Computed values

| Compound | Case | Functional | Remark | Result |
|---|---|---|---|---|
| Cd–Se bond cleavage in Cd(OH)(H₂O)₂-SeH (a cluster model of CdSe) by H₃PO₄ in aqueous solution | 3 further explicit waters, etchant at 1 mol/L, an alternative to the lowest path found, a path on which the metal first binds the new group | PBE0-D3(BJ)/SMD//B3LYP-D4 | this method missed its lab check; the metal has fewer neighbors than in many solids, so may react far more easily than its film; the metal may hold too few waters; ωB97M-V's barriers on metals are below measured ones | free energy of activation ΔG_act (25 °C, max. rise from reactants or any prior minimum) 59.8 kJ mol⁻¹ |
| Mo–O bond scission in MoO₂(OH)-OMoO₂OH, a molecular model of MoO₃, via acidic hydrolysis with H₃O⁺ in water | 2 further explicit waters, etchant at 1 mol/L, hydrolysis | ωB97M-V/SMD//B3LYP-D4 | this method missed its lab check; the metal has fewer neighbors than in many solids, so may react far more easily than its film; the metal may hold too few waters; ωB97M-V's barriers on metals are below measured ones; forms with a further bridge, which can be much lower, were left out | free energy of activation ΔG_act (25 °C, max. rise from reactants or any prior minimum) 47.5 kJ mol⁻¹; base-10 logarithm of the per-bond Eyring rate in s⁻¹ at 25 °C and an etchant concentration of 1 mol L⁻¹ 4.5 |
| Si-O bond-breaking step in wet etching of SiO₂ (modeled by the Si(OH)F₂-OSiH₃ cluster) by liquid water | 2 further explicit waters, in pure water, associative path | ωB97M-V/SMD//B3LYP-D4 | this method missed its lab check | free energy of activation ΔG_act (25 °C, max. rise from reactants or any prior minimum) 52.7 kJ mol⁻¹; log10 of the per-bond transition state theory rate in s⁻¹ at 25 °C in pure H2O 3.6 |
| Cd-Se bond oxidation in an aqueous medium with H₂O₂ as the oxidizing agent (CdSe represented by a Cd(OH)(H₂O)₂-SeH cluster) | 3 further explicit waters, etchant at 1 mol/L, a second alternative to the lowest path found, multistep oxidation | ωB97M-V/C-PCM//B3LYP-D4 | this method missed its lab check; the vibrations don't confirm a saddle; probably too high, as this functional overestimates saddles with a long O-O bond; the metal has fewer neighbors than in many solids, so may react far more easily than its film; the metal may hold too few waters; ωB97M-V's barriers on metals are below measured ones | free energy of activation ΔG_act (25 °C, max. rise from reactants or any prior minimum) 136.4 kJ mol⁻¹ |
| Si–Ge bond scission in aqueous SiH₂(OH)-GeH₃, a molecular model of SiGe, by H2O with the aid of H₃PO₄ | 3 further explicit waters, etchant at 1 mol/L, an alternative to the lowest path found, associative path | ωB97M-V/C-PCM//B3LYP-D4 | this method missed its lab check; ωB97M-V's barriers for Ge and SiGe are far above those from measured etch rates | free energy of activation ΔG_act (25 °C, max. rise from reactants or any prior minimum) 110.6 kJ mol⁻¹ |
| Ge–O bond cleavage in Ge(OH)₃-OGe(OH)₃ (a cluster model of GeO₂) by HF in aqueous solution | 1 further explicit water, etchant at 1 mol/L, associative path | ωB97M-V/SMD//B3LYP-D4 | this method missed its lab check | free energy of activation ΔG_act (25 °C, max. rise from reactants or any prior minimum) 35.3 kJ mol⁻¹; base-10 logarithm of the per-bond Eyring rate in s⁻¹ at 25 °C and an etchant concentration of 1 mol L⁻¹ 6.6; dilute-limit log k at 25 °C (k = second-order Eyring rate constant per bond in M⁻¹ s⁻¹) 6.6 |
| the aqueous cleavage of the Si-H bond of SiH2(GeH3)-H (a cluster model of SiGe) by water (helped by H3PO4) | 3 further explicit waters, etchant at 1 mol/L, direct path with no adduct | PBE0-D3(BJ)/SMD//B3LYP-D4 | this method missed its lab check | free energy of activation ΔG_act (25 °C, max. rise from reactants or any prior minimum) 126.6 kJ mol⁻¹; base-10 logarithm of the per-bond Eyring rate in s⁻¹ at 25 °C and an etchant concentration of 1 mol L⁻¹ -9.4 |
| aqueous reaction of OH⁻ and N(CH₃)₄⁺ with Si(NHSiH₃)F₂-NHSiH₃ (a model cluster for Si3N4) that breaks the Si–N bond | 3 further explicit waters, etchant at 1 mol/L, its parts already together, an alternative to the lowest path found, associative path | ωB97M-V/C-PCM//B3LYP-D4 | this method missed its lab check; the vibrations don't confirm a saddle; ωB97M-V's Si-N barriers are far below those from measured etch rates | free energy of activation ΔG_act (25 °C, max. rise from reactants or any prior minimum) 60.4 kJ mol⁻¹ |
| SiF₃-OH + H2O (H₃PO₄-assisted) in water, Si-O bond cleavage | 3 further explicit waters, etchant at 1 mol/L, associative path | LC-ωPBE-D3(BJ)/SMD//B3LYP-D4 | this method missed its lab check | free energy of activation ΔG_act (25 °C, max. rise from reactants or any prior minimum) 40.8 kJ mol⁻¹; base-10 logarithm of the per-bond Eyring rate in s⁻¹ at 25 °C and an etchant concentration of 1 mol L⁻¹ 5.7 |
| the aqueous oxidation of the Si-Si bond of SiH2-Si on an edge of a ten-atom cage cut from silicon and capped with H, as on a (100) face (a cluster model of silicon) by H2SO5 | 3 further explicit waters, etchant at 1 mol/L, its parts already together, one-step oxidation | LC-ωPBE-D3(BJ)/SMD//B3LYP-D4 | this method missed its lab check | free energy of activation ΔG_act (25 °C, max. rise from reactants or any prior minimum) 160.5 kJ mol⁻¹; decadic logarithm of the Eyring–Polanyi rate per bond in s⁻¹ at 25 °C with the pre-formed etchant complex at 1 mol dm⁻³ -15.3 |
| the aqueous cleavage of the Al-O bond of Al(OH)2(H2O)-OSi(OH)3 (a cluster model of a silicate of Al) by H2PO4⁻ | 3 further explicit waters, etchant at 1 mol/L, an alternative to the lowest path found, a path on which the metal first binds the new group | PBE0-D3(BJ)/SMD//B3LYP-D4 | this method missed its lab check; the metal has fewer neighbors than in many solids, so may react far more easily than its film; the metal may hold too few waters; ωB97M-V's barriers on metals are below measured ones; forms with a further bridge, which can be much lower, were left out | free energy of activation ΔG_act (25 °C, max. rise from reactants or any prior minimum) 48.0 kJ mol⁻¹ |
| scission of the Si-N bond of SiF₃-NHSiF₃ (a Si3N4 model cluster) by OH⁻ in aqueous solution | 3 further explicit waters, etchant at 1 mol/L, an alternative to the lowest path found, associative path | ωB97M-V/C-PCM//B3LYP-D4 | this method missed its lab check; ωB97M-V's Si-N barriers are far below those from measured etch rates | free energy of activation ΔG_act (25 °C, max. rise from reactants or any prior minimum) 84.6 kJ mol⁻¹ |
| Ga–O bond cleavage in GaF₂(H₂O)-OGa(OH)₂(H₂O) (a cluster model of Ga₂O₃) by HCl in aqueous solution | 3 further explicit waters, etchant at 1 mol/L, its parts already together, a path on which the metal first binds the new group | PBE0-D3(BJ)/SMD//B3LYP-D4 | this method missed its lab check; the metal has fewer neighbors than in many solids, so may react far more easily than its film; the metal may hold too few waters; ωB97M-V's barriers on metals are below measured ones; forms with a further bridge, which can be much lower, were left out | free energy of activation ΔG_act (25 °C, max. rise from reactants or any prior minimum) 29.5 kJ mol⁻¹; decadic logarithm of the Eyring–Polanyi rate per bond in s⁻¹ at 25 °C with the pre-formed etchant complex at 1 mol dm⁻³ 7.6 |
| the aqueous cleavage of the Al-O bond of AlF2(H2O)-OAl(OH)2(H2O) (a cluster model of Al2O3) by OH⁻ | 3 further explicit waters, etchant at 1 mol/L, hydrolysis | LC-ωPBE-D3(BJ)/SMD//B3LYP-D4 | this method missed its lab check; the metal has fewer neighbors than in many solids, so may react far more easily than its film; the metal may hold too few waters; ωB97M-V's barriers on metals are below measured ones; forms with a further bridge, which can be much lower, were left out | free energy of activation ΔG_act (25 °C, max. rise from reactants or any prior minimum) 19.7 kJ mol⁻¹; base-10 logarithm of the per-bond Eyring rate in s⁻¹ at 25 °C and an etchant concentration of 1 mol L⁻¹ 9.3 |
| the aqueous oxidation of the Si-Ge bond of SiH2(OH)-GeH3 (a cluster model of SiGe) by H2O2 with NH3 | 3 further explicit waters, etchant at 1 mol/L, its parts already together, multistep oxidation | ωB97M-V/SMD//B3LYP-D4 | this method missed its lab check; ωB97M-V's barriers for Ge and SiGe are far above those from measured etch rates | free energy of activation ΔG_act (25 °C, max. rise from reactants or any prior minimum) 45.6 kJ mol⁻¹; decadic logarithm of the Eyring–Polanyi rate per bond in s⁻¹ at 25 °C with the pre-formed etchant complex at 1 mol dm⁻³ 4.8 |
| NH₄⁺-assisted cleavage by F⁻ of the Ge–Si bond in a Ge(SiH₃)₂(OH)-SiH₃ cluster representing SiGe in water | 3 further explicit waters, etchant at 1 mol/L, its parts already together, direct path with no adduct | r2SCAN-D4/SMD//B3LYP-D4 | this method missed its lab check; rough, as its top isn't a saddle; ωB97M-V's barriers for Ge and SiGe are far above those from measured etch rates | free energy of activation ΔG_act (25 °C, max. rise from reactants or any prior minimum) 147.0 kJ mol⁻¹; decadic logarithm of the Eyring–Polanyi rate per bond in s⁻¹ at 25 °C with the pre-formed etchant complex at 1 mol dm⁻³ -13.0 |
| Ga–O bond cleavage in Ga(OH)₂(H₂O)-OGa(OH)₂(H₂O) (a cluster model of Ga₂O₃) by H₂SO₄ in aqueous solution | 3 further explicit waters, etchant at 1 mol/L, its parts already together, an alternative to the lowest path found, a path on which the metal first binds the new group | PBE0-D3(BJ)/SMD//B3LYP-D4 | this method missed its lab check; the metal has fewer neighbors than in many solids, so may react far more easily than its film; the metal may hold too few waters; ωB97M-V's barriers on metals are below measured ones; forms with a further bridge, which can be much lower, were left out | free energy of activation ΔG_act (25 °C, max. rise from reactants or any prior minimum) 49.5 kJ mol⁻¹ |
| Ti–O bond cleavage in Ti(OH)F₂-OTi(OH)₃ (a cluster model of TiO₂) by HCl in aqueous solution | 3 further explicit waters, etchant at 1 mol/L, its parts already together, an alternative to the lowest path found, a path on which the metal first binds the new group | PBE0-D3(BJ)/SMD//B3LYP-D4 | this method missed its lab check; the metal has fewer neighbors than in many solids, so may react far more easily than its film; the metal may hold too few waters; ωB97M-V's barriers on metals are below measured ones; forms with a further bridge, which can be much lower, were left out | free energy of activation ΔG_act (25 °C, max. rise from reactants or any prior minimum) 60.2 kJ mol⁻¹ |
| Ge-Sn bond oxidation in an aqueous medium with H₂O₂ as the oxidizing agent (GeSn represented by a GeH₂(OH)-SnH₃ cluster) | 3 further explicit waters, etchant at 1 mol/L, an alternative to the lowest path found, one-step oxidation | ωB97M-V/C-PCM//B3LYP-D4 | this method missed its lab check | free energy of activation ΔG_act (25 °C, max. rise from reactants or any prior minimum) 134.1 kJ mol⁻¹ |
| Si–Si bond breaking by HF attack on SiH₂(SiH₃)-SiH₃ in water (cluster model for Si) | 1 further explicit water, etchant at 1 mol/L, associative path | PBE0-D3(BJ)/SMD//B3LYP-D4 | this method missed its lab check | free energy of activation ΔG_act (25 °C, max. rise from reactants or any prior minimum) 155.2 kJ mol⁻¹; base-10 logarithm of the per-bond Eyring rate in s⁻¹ at 25 °C and an etchant concentration of 1 mol L⁻¹ -14.4 |
| HO₂⁻(aq) oxidation of the Si–C bond of the SiC or SiCO cluster model SiF₃–CH₂SiH₃ | 3 further explicit waters, etchant at 1 mol/L, multistep oxidation | LC-ωPBE-D3(BJ)/SMD//B3LYP-D4 | this method missed its lab check | Δ‡G at 25 °C (greatest increase from the reactants or any preceding local minimum, counting those off the path) 153.2 kJ mol⁻¹; base-10 logarithm of the per-bond Eyring rate in s⁻¹ at 25 °C and an etchant concentration of 1 mol L⁻¹ -14.0 |
| the aqueous cleavage of the Si-O bond of Si(OH)2F-OSiH3 (a cluster model of SiO2) by HF2⁻ | 6 further explicit waters, etchant at 1 mol/L, an alternative to the lowest path found, associative path | ωB97M-V/C-PCM//B3LYP-D4 | this method missed its lab check | free energy of activation ΔG_act (25 °C, max. rise from reactants or any prior minimum) 42.9 kJ mol⁻¹ |
| Si–C bond cleavage in Si(OH)₃-CH₂Si(OH)₃ (SiC or SiCO cluster model) via acid hydrolysis with H₃O⁺ in water | 3 further explicit waters, etchant at 1 mol/L, an alternative to the lowest path found, direct path with no adduct | r2SCAN-D4/SMD//B3LYP-D4 | this method missed its lab check; probably too high, as the hydronium must stay beside the bond | free energy of activation ΔG_act (25 °C, max. rise from reactants or any prior minimum) 147.7 kJ mol⁻¹ |
| HF-induced cleavage of the Si-C bond of Si(OH)₃-CH₂F in water (cluster model of an as-deposited or plasma-treated low-k film) | 3 further explicit waters, etchant at 1 mol/L, associative path | LC-ωPBE-D3(BJ)/SMD//B3LYP-D4 | this method missed its lab check | free energy of activation ΔG_act (25 °C, max. rise from reactants or any prior minimum) 156.9 kJ mol⁻¹; base-10 logarithm of the per-bond Eyring rate in s⁻¹ at 25 °C and an etchant concentration of 1 mol L⁻¹ -14.7 |
| Si–Si bond breaking by HF attack on Si(SiH₃)(OH)₂-SiH₃ in water (cluster model for Si) | 1 further explicit water, etchant at 1 mol/L, an alternative to the lowest path found, associative path | PBE0-D3(BJ)/SMD//B3LYP-D4 | this method missed its lab check | free energy of activation ΔG_act (25 °C, max. rise from reactants or any prior minimum) 101.8 kJ mol⁻¹ |
| splitting of the Si–Si linkage in Si(SiH₃)₃-SiH₃ (a molecular model of silicon) by the combined action of HF and H₃O⁺ in water | 3 further explicit waters, etchant at 1 mol/L, its parts already together, an alternative to the lowest path found, dissociative path | ωB97M-V/SMD//B3LYP-D4 | this method missed its lab check | free energy of activation ΔG_act (25 °C, max. rise from reactants or any prior minimum) 191.9 kJ mol⁻¹ |
| aqueous cleavage of the Ti-N bond of Ti(OH)3-NHTi(OH)3 (a cluster model of the oxidised surface of a nitride of Ti) by HF2⁻ with NH4⁺ | 3 further explicit waters, etchant at 1 mol/L, its parts already together, a path on which the metal first binds the new group | PBE0-D3(BJ)/SMD//B3LYP-D4 | this method missed its lab check; rough, as its top isn't a saddle; the metal has fewer neighbors than in many solids, so may react far more easily than its film; the metal may hold too few waters; ωB97M-V's barriers on metals are below measured ones; forms with a further bridge, which can be much lower, were left out | free energy of activation ΔG_act (25 °C, max. rise from reactants or any prior minimum) 25.2 kJ mol⁻¹; decadic logarithm of the Eyring–Polanyi rate per bond in s⁻¹ at 25 °C with the pre-formed etchant complex at 1 mol dm⁻³ 8.4 |
| aqueous cleavage of the Si-H bond of Si-H on the dimer of a nine-atom cage cut from Si(100) and capped with H (a cluster model of silicon) by F⁻ with NH4⁺ | 3 further explicit waters, etchant at 1 mol/L, its parts already together, associative path | ωB97M-V/SMD//B3LYP-D4 | this method missed its lab check | free energy of activation ΔG_act (25 °C, max. rise from reactants or any prior minimum) 121.3 kJ mol⁻¹; decadic logarithm of the Eyring–Polanyi rate per bond in s⁻¹ at 25 °C with the pre-formed etchant complex at 1 mol dm⁻³ -8.5 |
| the aqueous cleavage of the Si-N bond of SiF2-NH in the ring SiF2NH(SiH2NH)3 (a cluster model of silicon nitride) by HF with H3O⁺ | 3 further explicit waters, etchant at 1 mol/L, its parts already together, associative path | ωB97M-V/C-PCM//B3LYP-D4 | this method missed its lab check; another path, with a much lower barrier, may be taken instead; ωB97M-V's Si-N barriers are far below those from measured etch rates | free energy of activation ΔG_act (25 °C, max. rise from reactants or any prior minimum) 40.7 kJ mol⁻¹; decadic logarithm of the Eyring–Polanyi rate per bond in s⁻¹ at 25 °C with the pre-formed etchant complex at 1 mol dm⁻³ 5.7 |
| the aqueous oxidation of the Si-H bond of Si(SiH3)3-H (a cluster model of silicon) by HO2⁻ | 1 further explicit water, etchant at 1 mol/L, multistep oxidation | LC-ωPBE-D3(BJ)/SMD//B3LYP-D4 | this method missed its lab check; with so few waters the barrier may be far off | free energy of activation ΔG_act (25 °C, max. rise from reactants or any prior minimum) 112.8 kJ mol⁻¹; base-10 logarithm of the per-bond Eyring rate in s⁻¹ at 25 °C and an etchant concentration of 1 mol L⁻¹ -7.0 |
| aqueous cleavage of the Si-Sb bond of SiF3-SbH2 (a cluster model of antimony-doped silicon) by F⁻ | 3 further explicit waters, etchant at 1 mol/L, associative path | r2SCAN-D4/SMD//B3LYP-D4 | this method missed its lab check; rough, as its top isn't a saddle | free energy of activation ΔG_act (25 °C, max. rise from reactants or any prior minimum) 32.1 kJ mol⁻¹; base-10 logarithm of the per-bond Eyring rate in s⁻¹ at 25 °C and an etchant concentration of 1 mol L⁻¹ 7.2 |
| the aqueous cleavage of the Ge-Ge bond of GeH2(GeH3)-GeH3 (a cluster model of germanium) by HF | no further explicit waters, etchant at 1 mol/L, direct path with no adduct | DLPNO-CCSD(T)/CBS//B3LYP-D4 plus ωB97M-V/SMD solvation | this method missed its lab check; ωB97M-V's barriers for Ge and SiGe are far above those from measured etch rates | free energy of activation ΔG_act (25 °C, max. rise from reactants or any prior minimum) 208.9 kJ mol⁻¹; base-10 logarithm of the per-bond Eyring rate in s⁻¹ at 25 °C and an etchant concentration of 1 mol L⁻¹ -23.8 |